DFT results

compound; space group; case; method; remark; result
Pd₅In; Cmmm; +2.4% shear strain between [010] and [100]; PET-OMAD-S (machine-learned potential); -; "strain energy 2.125 meV atom⁻¹; σ_shear 1.875 GPa"
Zr₃Co₄Si₄; Immm; -1.6% biaxial strain in the (001) plane; PET-MAD-S 1.6 (machine-learned potential); -; "strain energy 8.421 meV atom⁻¹; average of the two in-plane principal stresses (tension taken as positive) -6.212 GPa"
Sr₂RuFeO₆; C2/m; +1% uniaxial strain along [100]; GGA-PBEsol; doubtful; "strain energy 0.760 meV atom⁻¹; σ_uniaxial (tensile > 0) 1.886 GPa"
UGe₂; Cmmm; +1.5% biaxial strain in the (100) plane; PET-OMat-S (machine-learned potential); -; "strain energy 3.510 meV atom⁻¹; average of the two in-plane principal stresses (tension taken as positive) 1.879 GPa"
CuZn₂P₂O₈; P-1; -3.6% biaxial strain in the (100) plane; MACE-MPA-0 (machine-learned potential); -; "strain energy 12.73 meV atom⁻¹; average of the two in-plane principal stresses (tension taken as positive) -5.156 GPa"
D03 Mn₃Si; -; +1% biaxial strain in the (001) plane, other dimensions held; MACE-MPA-0 (machine-learned potential); -; "strain energy 2.258 meV atom⁻¹; average of the two in-plane principal stresses (tension taken as positive) 3.216 GPa"
LaFCl₂; P6₃/mmc; +1.6% biaxial strain in the (0001) plane; vdW-DF-C09; doubtful: it relaxed to a cell whose proportions differ from the given one's by over 8%; "strain energy 5.926 meV atom⁻¹; average of the two in-plane principal stresses (tension taken as positive) 2.518 GPa"
HfZrV₆Ge₄; Amm2; +2.4% biaxial strain in the (001) plane; HSE; -; "strain energy 17.12 meV atom⁻¹; average of the two in-plane principal stresses (tension taken as positive) 7.281 GPa"
Y₃Pd₂In₃; P-62m; -2.4% biaxial strain in the (0001) plane; PET-MAD-S 1.6 (machine-learned potential); -; "strain energy 7.749 meV atom⁻¹; average of the two in-plane principal stresses (tension taken as positive) -2.108 GPa"
Ca2Ag8BiSb; P-4m2; +4.5% shear strain between [100] and [001]; MACE-MPA-0 (machine-learned potential); -; "strain energy 3.057 meV atom⁻¹; σ_shear 0.989 GPa"
Al₂BAs₃; Imm2; +0.75% shear strain between [001] and [100]; LDA; -; "strain energy 0.229 meV atom⁻¹; σ_shear 0.505 GPa"
Sr2CaMgCu4Sb4; C2/m; +1% biaxial strain in the (001) plane, other dimensions held; PET-OMAD-S (machine-learned potential); -; "strain energy 1.860 meV atom⁻¹; average of the two in-plane principal stresses (tension taken as positive) 1.257 GPa"